- orthorhombic Lu5Au2Te2 [Cmce, no. 64], structure optimized with r2SCAN, axes chosen so that a > c > b: r2SCAN + spin-orbit coupling + Boltzmann transport with a constant mean free path (remark: not checked against measurements; without dispersion, so weakly bound layers or chains may lie too far apart) transverse orbital magnetoresistance Δρ/ρ at Bλ = 100 T nm (averaged over three axes) 3.1 %, transverse orbital magnetoresistance Δρ/ρ at Bλ = 1000 T nm (averaged over three axes) 94 %, longitudinal orbital MR (three-axis average, field × mean free path = 100 T nm) 1.3 %, longitudinal orbital MR (three-axis average, field × mean free path = 1000 T nm) 25 %
- CaCd2 [Imma], r2SCAN structure, axes a < b < c: PBEsol + Boltzmann transport with a constant mean free path (remark: not checked against measurements) transverse orbital magnetoresistance Δρ/ρ at Bλ = 100 T nm (averaged over three axes) 3.4 %, transverse orbital magnetoresistance Δρ/ρ at Bλ = 1000 T nm (averaged over three axes) 70 %, longitudinal orbital MR (three-axis average, field × mean free path = 100 T nm) 1.8 %, longitudinal orbital MR (three-axis average, field × mean free path = 1000 T nm) 32 %
- Heusler Ni2ZrGa [Fm-3m, no. 225], r2SCAN-relaxed structure: LAK + Boltzmann transport with a constant mean free path (remark: not checked against measurements; the lattice has imaginary phonons at 295 K in one or more functionals) transverse orbital magnetoresistance Δρ/ρ at Bλ = 100 T nm (averaged over three axes) 1.4 %, transverse orbital magnetoresistance Δρ/ρ at Bλ = 1000 T nm (averaged over three axes) 39 %, longitudinal orbital MR (three-axis average, field × mean free path = 100 T nm) 1.0 %, longitudinal orbital MR (three-axis average, field × mean free path = 1000 T nm) 15 %
- rubidium-intercalated graphite (RbC8), r2SCAN-relaxed structure, a < b < c: HSE06 + Boltzmann transport with a constant mean free path (remark: not checked against measurements) transverse orbital magnetoresistance Δρ/ρ at Bλ = 100 T nm (averaged over three axes) 1.4 %, transverse orbital magnetoresistance Δρ/ρ at Bλ = 1000 T nm (averaged over three axes) 49 %, longitudinal orbital MR (three-axis average, field × mean free path = 100 T nm) 0.62 %, longitudinal orbital MR (three-axis average, field × mean free path = 1000 T nm) 16 %
- Nb5Te4 [I4/m], r2SCAN structure: PBEsol + Boltzmann transport with a constant mean free path (remark: not checked against measurements) transverse orbital magnetoresistance Δρ/ρ at Bλ = 100 T nm (averaged over three axes) 2.2 %, transverse orbital magnetoresistance Δρ/ρ at Bλ = 1000 T nm (averaged over three axes) 62 %, longitudinal orbital MR (three-axis average, field × mean free path = 100 T nm) 1.1 %, longitudinal orbital MR (three-axis average, field × mean free path = 1000 T nm) 25 %
- tetragonal LaIr2B2C [I4/mmm, no. 139], r2SCAN-relaxed structure: LAK + Boltzmann transport with a constant mean free path (remark: not checked against measurements) transverse orbital magnetoresistance Δρ/ρ at Bλ = 100 T nm (averaged over three axes) 0.94 %, transverse orbital magnetoresistance Δρ/ρ at Bλ = 1000 T nm (averaged over three axes) 23 %, longitudinal orbital MR (three-axis average, field × mean free path = 100 T nm) 0.40 %, longitudinal orbital MR (three-axis average, field × mean free path = 1000 T nm) 9.8 %
- orthorhombic Ti6Ge5 [Ibam, no. 72], structure optimized with r2SCAN, axes chosen so that b > a > c: r2SCAN + Boltzmann transport with a constant mean free path (remark: not checked against measurements) transverse orbital magnetoresistance Δρ/ρ at Bλ = 100 T nm (averaged over three axes) 4.8 %, transverse orbital magnetoresistance Δρ/ρ at Bλ = 1000 T nm (averaged over three axes) 96 %, longitudinal orbital MR (three-axis average, field × mean free path = 100 T nm) 2.1 %, longitudinal orbital MR (three-axis average, field × mean free path = 1000 T nm) 32 %
- tetragonal LaCuAl3 [I4mm, no. 107], r2SCAN-relaxed structure: r2SCAN + spin-orbit coupling + Boltzmann transport with a constant mean free path (remark: not checked against measurements) transverse orbital magnetoresistance Δρ/ρ at Bλ = 100 T nm (averaged over three axes) 0.80 %, transverse orbital magnetoresistance Δρ/ρ at Bλ = 1000 T nm (averaged over three axes) 25 %, longitudinal orbital MR (three-axis average, field × mean free path = 100 T nm) 0.37 %, longitudinal orbital MR (three-axis average, field × mean free path = 1000 T nm) 11 %
- cubic ScCu4Sn [F-43m, no. 216], r2SCAN-relaxed structure: HSE06 + Boltzmann transport with a constant mean free path (remark: not checked against measurements; the lattice has imaginary phonons at 295 K in one or more functionals) transverse orbital magnetoresistance Δρ/ρ at Bλ = 100 T nm (averaged over three axes) 1.6 %, transverse orbital magnetoresistance Δρ/ρ at Bλ = 1000 T nm (averaged over three axes) 32 %, longitudinal orbital MR (three-axis average, field × mean free path = 100 T nm) 0.99 %, longitudinal orbital MR (three-axis average, field × mean free path = 1000 T nm) 15 %
- cubic Li2PtSb [F-43m, no. 216], r2SCAN-relaxed structure: HSE06 + Boltzmann transport with a constant mean free path (remark: not checked against measurements) transverse orbital magnetoresistance Δρ/ρ at Bλ = 100 T nm (averaged over three axes) 0.53 %, transverse orbital magnetoresistance Δρ/ρ at Bλ = 1000 T nm (averaged over three axes) 18 %, longitudinal orbital MR (three-axis average, field × mean free path = 100 T nm) 0.53 %, longitudinal orbital MR (three-axis average, field × mean free path = 1000 T nm) 16 %
- tetragonal La2Cu2In [P4/mbm, no. 127], r2SCAN-relaxed structure: LAK + Boltzmann transport with a constant mean free path (remark: not checked against measurements) transverse orbital magnetoresistance Δρ/ρ at Bλ = 100 T nm (averaged over three axes) 3.1 %, transverse orbital magnetoresistance Δρ/ρ at Bλ = 1000 T nm (averaged over three axes) 56 %, longitudinal orbital MR (three-axis average, field × mean free path = 100 T nm) 1.3 %, longitudinal orbital MR (three-axis average, field × mean free path = 1000 T nm) 25 %
- BaTl2 [P63/mmc], r2SCAN structure: LAK + Boltzmann transport with a constant mean free path (remark: not checked against measurements) transverse orbital magnetoresistance Δρ/ρ at Bλ = 100 T nm (averaged over three axes) 6.2 %, transverse orbital magnetoresistance Δρ/ρ at Bλ = 1000 T nm (averaged over three axes) 130 %, longitudinal orbital MR (three-axis average, field × mean free path = 100 T nm) 2.1 %, longitudinal orbital MR (three-axis average, field × mean free path = 1000 T nm) 19 %
- orthorhombic La3Pd4Zn4 [Immm, no. 71], r2SCAN-relaxed structure, a < b < c: PBEsol + Boltzmann transport with a constant mean free path (remark: not checked against measurements) transverse orbital magnetoresistance Δρ/ρ at Bλ = 100 T nm (averaged over three axes) 3.7 %, transverse orbital magnetoresistance Δρ/ρ at Bλ = 1000 T nm (averaged over three axes) 80 %, longitudinal orbital MR (three-axis average, field × mean free path = 100 T nm) 1.7 %, longitudinal orbital MR (three-axis average, field × mean free path = 1000 T nm) 23 %
- C54 TiGe2, r2SCAN-relaxed structure, a < b < c: PBEsol + Boltzmann transport with a constant mean free path (remark: not checked against measurements) transverse orbital magnetoresistance Δρ/ρ at Bλ = 100 T nm (averaged over three axes) 0.76 %, transverse orbital magnetoresistance Δρ/ρ at Bλ = 1000 T nm (averaged over three axes) 27 %, longitudinal orbital MR (three-axis average, field × mean free path = 100 T nm) 0.34 %, longitudinal orbital MR (three-axis average, field × mean free path = 1000 T nm) 11 %
- hexagonal SnNb3S6 [P6_322, no. 182], r2SCAN-relaxed structure: r2SCAN + Boltzmann transport with a constant mean free path (remark: not checked against measurements) transverse orbital magnetoresistance Δρ/ρ at Bλ = 100 T nm (averaged over three axes) 0.76 %, transverse orbital magnetoresistance Δρ/ρ at Bλ = 1000 T nm (averaged over three axes) 37 %, longitudinal orbital MR (three-axis average, field × mean free path = 100 T nm) 0.026 %, longitudinal orbital MR (three-axis average, field × mean free path = 1000 T nm) 0.28 %
- orthorhombic CaNiGe2 [Cmcm, no. 63], structure optimized with r2SCAN, axes chosen so that b > a > c: r2SCAN + spin-orbit coupling + Boltzmann transport with a constant mean free path (remark: not checked against measurements) transverse orbital magnetoresistance Δρ/ρ at Bλ = 100 T nm (averaged over three axes) 2.0 %, transverse orbital magnetoresistance Δρ/ρ at Bλ = 1000 T nm (averaged over three axes) 44 %, longitudinal orbital MR (three-axis average, field × mean free path = 100 T nm) 0.88 %, longitudinal orbital MR (three-axis average, field × mean free path = 1000 T nm) 14 %
- Chevrel-phase LuMo6Se8, r2SCAN-relaxed structure: LAK + Boltzmann transport with a constant mean free path (remark: not checked against measurements) transverse orbital magnetoresistance Δρ/ρ at Bλ = 100 T nm (averaged over three axes) 1.5 %, transverse orbital magnetoresistance Δρ/ρ at Bλ = 1000 T nm (averaged over three axes) 40 %, longitudinal orbital MR (three-axis average, field × mean free path = 100 T nm) 0.71 %, longitudinal orbital MR (three-axis average, field × mean free path = 1000 T nm) 26 %
- HfBe2 [P6/mmm], r2SCAN structure: r2SCAN + Boltzmann transport with a constant mean free path (remark: not checked against measurements; the lattice has imaginary phonons at 295 K in one or more functionals) transverse orbital magnetoresistance Δρ/ρ at Bλ = 100 T nm (averaged over three axes) 0.26 %, transverse orbital magnetoresistance Δρ/ρ at Bλ = 1000 T nm (averaged over three axes) 11 %, longitudinal orbital MR (three-axis average, field × mean free path = 100 T nm) 0.11 %, longitudinal orbital MR (three-axis average, field × mean free path = 1000 T nm) 3.8 %
- orthorhombic Pd3Pb2As [Cmc2_1, no. 36], r²SCAN geometry, cell setting with c < b < a: PBEsol + Boltzmann transport with a constant mean free path (remark: not checked against measurements) transverse orbital magnetoresistance Δρ/ρ at Bλ = 100 T nm (averaged over three axes) 2.1 %, transverse orbital magnetoresistance Δρ/ρ at Bλ = 1000 T nm (averaged over three axes) 47 %, longitudinal orbital MR (three-axis average, field × mean free path = 100 T nm) 0.70 %, longitudinal orbital MR (three-axis average, field × mean free path = 1000 T nm) 13 %
- trigonal HfCu2P2 [P-3m1, no. 164], r2SCAN-relaxed structure: r2SCAN + spin-orbit coupling + Boltzmann transport with a constant mean free path (remark: not checked against measurements) transverse orbital magnetoresistance Δρ/ρ at Bλ = 100 T nm (averaged over three axes) 2.4 %, transverse orbital magnetoresistance Δρ/ρ at Bλ = 1000 T nm (averaged over three axes) 91 %, longitudinal orbital MR (three-axis average, field × mean free path = 100 T nm) 0.89 %, longitudinal orbital MR (three-axis average, field × mean free path = 1000 T nm) 27 %
- B20 PdAl, r2SCAN-relaxed structure: r2SCAN + Boltzmann transport with a constant mean free path (remark: not checked against measurements) transverse orbital magnetoresistance Δρ/ρ at Bλ = 100 T nm (averaged over three axes) 1.7 %, transverse orbital magnetoresistance Δρ/ρ at Bλ = 1000 T nm (averaged over three axes) 64 %, longitudinal orbital MR (three-axis average, field × mean free path = 100 T nm) 0.62 %, longitudinal orbital MR (three-axis average, field × mean free path = 1000 T nm) 15 %
- TlTe [I4/mcm], r2SCAN structure: LAK + Boltzmann transport with a constant mean free path (remark: not checked against measurements; without dispersion, so weakly bound layers or chains may lie too far apart) transverse orbital magnetoresistance Δρ/ρ at Bλ = 100 T nm (averaged over three axes) 3.4 %, transverse orbital magnetoresistance Δρ/ρ at Bλ = 1000 T nm (averaged over three axes) 52 %, longitudinal orbital MR (three-axis average, field × mean free path = 100 T nm) 1.7 %, longitudinal orbital MR (three-axis average, field × mean free path = 1000 T nm) 13 %
- Cr3Si-type Nb3Os, r2SCAN-relaxed structure: LAK + Boltzmann transport with a constant mean free path (remark: not checked against measurements) transverse orbital magnetoresistance Δρ/ρ at Bλ = 100 T nm (averaged over three axes) 1.3 %, transverse orbital magnetoresistance Δρ/ρ at Bλ = 1000 T nm (averaged over three axes) 49 %, longitudinal orbital MR (three-axis average, field × mean free path = 100 T nm) 0.73 %, longitudinal orbital MR (three-axis average, field × mean free path = 1000 T nm) 15 %
- orthorhombic RuB2, r2SCAN cell and atomic positions, with b > c > a: LAK + Boltzmann transport with a constant mean free path (remark: not checked against measurements) transverse orbital magnetoresistance Δρ/ρ at Bλ = 100 T nm (averaged over three axes) 0.49 %, transverse orbital magnetoresistance Δρ/ρ at Bλ = 1000 T nm (averaged over three axes) 22 %, longitudinal orbital MR (three-axis average, field × mean free path = 100 T nm) 0.11 %, longitudinal orbital MR (three-axis average, field × mean free path = 1000 T nm) 3.7 %
- orthorhombic RuAl6 [Cmcm, no. 63], after r2SCAN structural relaxation, unit cell with b < a < c: PBEsol + Boltzmann transport with a constant mean free path (remark: not checked against measurements) transverse orbital magnetoresistance Δρ/ρ at Bλ = 100 T nm (averaged over three axes) 3.9 %, transverse orbital magnetoresistance Δρ/ρ at Bλ = 1000 T nm (averaged over three axes) 110 %, longitudinal orbital MR (three-axis average, field × mean free path = 100 T nm) 2.0 %, longitudinal orbital MR (three-axis average, field × mean free path = 1000 T nm) 21 %
- orthorhombic Na2Tl [C222_1, no. 20], r2SCAN cell and atomic positions, with b > c > a: HSE06 + Boltzmann transport with a constant mean free path (remark: not checked against measurements; its Fermi surface is small, so slight doping could change this greatly) transverse orbital magnetoresistance Δρ/ρ at Bλ = 100 T nm (averaged over three axes) 5.3 %, transverse orbital magnetoresistance Δρ/ρ at Bλ = 1000 T nm (averaged over three axes) 180 %, longitudinal orbital MR (three-axis average, field × mean free path = 100 T nm) 1.8 %, longitudinal orbital MR (three-axis average, field × mean free path = 1000 T nm) 19 %
- Pd3Tl2S2 [R-3m], r2SCAN structure: PBEsol + Boltzmann transport with a constant mean free path (remark: not checked against measurements) transverse orbital magnetoresistance Δρ/ρ at Bλ = 100 T nm (averaged over three axes) 3.0 %, transverse orbital magnetoresistance Δρ/ρ at Bλ = 1000 T nm (averaged over three axes) 90 %, longitudinal orbital MR (three-axis average, field × mean free path = 100 T nm) 1.8 %, longitudinal orbital MR (three-axis average, field × mean free path = 1000 T nm) 45 %
- cubic TaBe2 [Fd-3m, no. 227], r2SCAN-relaxed structure: r2SCAN + Boltzmann transport with a constant mean free path (remark: not checked against measurements) transverse orbital magnetoresistance Δρ/ρ at Bλ = 100 T nm (averaged over three axes) 0.88 %, transverse orbital magnetoresistance Δρ/ρ at Bλ = 1000 T nm (averaged over three axes) 37 %, longitudinal orbital MR (three-axis average, field × mean free path = 100 T nm) 0.47 %, longitudinal orbital MR (three-axis average, field × mean free path = 1000 T nm) 12 %
- ZrCl [R-3m], r2SCAN structure: r2SCAN + Boltzmann transport with a constant mean free path (remark: not checked against measurements; without dispersion, so weakly bound layers or chains may lie too far apart; the lattice has imaginary phonons at 295 K in one or more functionals) transverse orbital magnetoresistance Δρ/ρ at Bλ = 100 T nm (averaged over three axes) 1.4 %, transverse orbital magnetoresistance Δρ/ρ at Bλ = 1000 T nm (averaged over three axes) 74 %, longitudinal orbital MR (three-axis average, field × mean free path = 100 T nm) 0.31 %, longitudinal orbital MR (three-axis average, field × mean free path = 1000 T nm) 2.3 %
- cubic NaPd3O4 [Pm-3n, no. 223], r2SCAN-relaxed structure: r2SCAN + spin-orbit coupling + Boltzmann transport with a constant mean free path (remark: not checked against measurements) transverse orbital magnetoresistance Δρ/ρ at Bλ = 100 T nm (averaged over three axes) 0.90 %, transverse orbital magnetoresistance Δρ/ρ at Bλ = 1000 T nm (averaged over three axes) 32 %, longitudinal orbital MR (three-axis average, field × mean free path = 100 T nm) 0.15 %, longitudinal orbital MR (three-axis average, field × mean free path = 1000 T nm) 2.7 %
- hexagonal Zr5Al3C [P6_3/mcm, no. 193], r2SCAN-relaxed structure: LAK + Boltzmann transport with a constant mean free path (remark: not checked against measurements) transverse orbital magnetoresistance Δρ/ρ at Bλ = 100 T nm (averaged over three axes) 2.6 %, transverse orbital magnetoresistance Δρ/ρ at Bλ = 1000 T nm (averaged over three axes) 62 %, longitudinal orbital MR (three-axis average, field × mean free path = 100 T nm) 1.4 %, longitudinal orbital MR (three-axis average, field × mean free path = 1000 T nm) 29 %
- pyrite-type PtBi2 [Pa-3], r2SCAN structure: HSE06 + Boltzmann transport with a constant mean free path (remark: not checked against measurements; without dispersion, so weakly bound layers or chains may lie too far apart) transverse orbital magnetoresistance Δρ/ρ at Bλ = 100 T nm (averaged over three axes) 4.4 %, transverse orbital magnetoresistance Δρ/ρ at Bλ = 1000 T nm (averaged over three axes) 140 %, longitudinal orbital MR (three-axis average, field × mean free path = 100 T nm) 1.6 %, longitudinal orbital MR (three-axis average, field × mean free path = 1000 T nm) 25 %